Computed values

* rhombohedral (R3m) InGaZnO4 in which 6.25% of the Ga is replaced by Sn ([Sn] = 7.7×10²⁰ cm⁻³), crystal with Ga and Zn in separate layers, periodic array of neutral dopants, at the undoped r2SCAN lattice, site symmetry 3m: r²SCAN (remark: not checked against measurements) average Sn nearest-neighbor distance 2.011 Å, length of the shortest bond to tin 1.999 Å, longest Sn nearest-neighbor bond length 2.039 Å, Sn off-center displacement 0.02 Å, mean radius R1 of the replaced atom's first coordination shell in the dopant-free host 1.932 Å